PET-OMat-S (machine-learned potential) run on BiFeO₃ (space group R3c, #161), biaxially strained by -0.5% in the (0001) plane (remark: not the ground state) finished: E_strained − E_unstrained = 0.591 meV atom⁻¹, mean in-plane stress (negative in compression) = -1.467 GPa